Crystal; Space group; Theory; Result
Sc4Pd5Pt4; I4/m; r2SCAN; "ε_2 at 0.5 eV excluding the intraband (Drude) term 64; ε_2 at 0.75 eV excluding the intraband (Drude) term 35; ε_2 at 1 eV excluding the intraband (Drude) term 23; ε_2 at 1.25 eV excluding the intraband (Drude) term 27; ε_2 at 1.5 eV excluding the intraband (Drude) term 28; ε_2 at 2 eV excluding the intraband (Drude) term 22"
rhombohedral EuCsS2; R-3m; r²SCAN+rVV10; "ε_2 at 3 eV excluding the intraband (Drude) term 0.88; ε_2 at 5 eV excluding the intraband (Drude) term 3.3"